Computed values

| Formula | Case | Functional | Remark | Core-level F 1s binding-energy shift (relative to F bonded to P in gaseous PF5, 1.54 Å from its heavy neighbour) [eV] |
|---|---|---|---|---|
| hydroxyl-covered (0001) face of alpha-Al2O3 bearing 15.3 bridged OH groups per square nanometre | F atom (bonded to P) of intact adsorbed PF5, θ = 0.73 nm⁻² | PBEsol ΔSCF on r²SCAN+rVV10 geometries | not checked against measurements; at best metastable, as a reacted form is lower; a bond of the surface opens | -4.32 |